Cs₂FeCdC₆N₆ (space group Fm-3m, no. 225), at 4 gigapascals
functional: PET-MAD-S 1.6 (machine-learned potential)
volume: 18.0 Å3/atom